Calculated properties

HSE06 ΔSCF on r2SCAN+rVV10 geometries run on fluorinated m-HfO2(001) with 7.6 bridging F/nm², surface Hf atom (bonded to 4 O and 2 F, and to F of the adsorbate; 1.0 Å below the adsorbate-free surface's top heavy atom) beside intact adsorbed ClF3, surface coverage 0.95 nm⁻² (remark: its lab check passed, but had no case like this; one of several forms of this termination; the surface is metastable, as it has a lower form; its calibration, in a metal, may not carry over; at best metastable, as a reacted form is lower; less sure for a transition metal in a compound) finished: Hf 4f7/2 binding energy (referenced to the vacuum level of the adsorbate-free surface, calibrated to one measured line) = 22.81 eV